the Σ = 11 (113) boundary in copper was studied in LDA (CP2K, on a learned potential's structure), where its specific resistance equals 0.06237 fΩ m². B_Si at the a-Ti0.50Si0.50/Si contact (plane 4, site 1, 4 Si neighbours, sample 1) was studied in r2SCAN (VASP, relaxed), where its segregation energy from the bulk equals -0.796 eV, its shift of the electron barrier equals 0.561 eV and its volume added by the dopant equals -12.5 Å³. the indium impurity in a cavity of the amorphous Ti0.50(Si,Ge)0.50 overlayer at its contact with the Si0.5Ge0.5 substrate (site 1, neighbouring 1 Ti, 5 Ge and 2 Si, sample 15) was studied in PET-MAD (a learned potential, unrelaxed), where its segregation energy from the bulk equals -0.157 eV. Si migration along the O–Ge–O path (Ge replacing Si⁴⁺) at the Si(110)/SiO2 interface (model D, around site 28, Si–O–Si angles of 158° and 135°) was studied in PET-MAD (a learned potential), where its formation energy relative to the atom in crystalline Si equals 2.89 eV and its energy change in the hop equals -0.734 eV.